Calculated properties

We ran optB86b-vdW on a bilayer of WSSe (Se-W-S from the bottom) on MoSSe (Se-Mo-S from the bottom) in AbA AbA stacking (sites lettered from the bottom, anions in capitals, strained to a common lattice) (remark: not checked against measurements; sensitive to the choice of valence shells) and found that its energy relative to AbA BcB stacking is 66.28 meV per unit cell and its d_int (distance between the layers' facing atomic planes) is 3.708 Å. We ran r²SCAN+rVV10 on a parallel bilayer of WS2 with its upper layer shifted 1/6 of the cell's long diagonal from AbA AbA stacking (at -1% biaxial strain, sites lettered from the bottom, anions in capitals, AbA BcB is at 1/3) (remark: not checked against measurements) and found that its energy relative to AbA BcB stacking is 39.71 meV per unit cell, its d_int (distance between the layers' facing atomic planes) is 3.476 Å and its ΔV (top vacuum − bottom vacuum) is -8.3 mV. When a bilayer of WSSe (S-W-Se from the bottom) on MoSe2 with its upper layer shifted 5/6 of the cell's long diagonal from AbA AbA stacking (sites lettered from the bottom, anions in capitals, strained to a common lattice, AbA BcB is at 1/3) is calculated with r²SCAN+rVV10 (remark: not checked against measurements), the energy relative to AbA BcB stacking is 47.34 meV per unit cell, the d_int (distance between the layers' facing atomic planes) is 3.532 Å and the ΔV (top vacuum − bottom vacuum) is 682.4 mV. When the on-top (AbA AbA) configuration of parallel double-layer WSe2 (at -2% biaxial strain, sites lettered from the bottom, anions in capitals) is calculated with DFT-LDA (remark: not checked against measurements), the energy relative to AbA BcB stacking is 62.79 meV per unit cell and the d_int (distance between the layers' facing atomic planes) is 3.819 Å.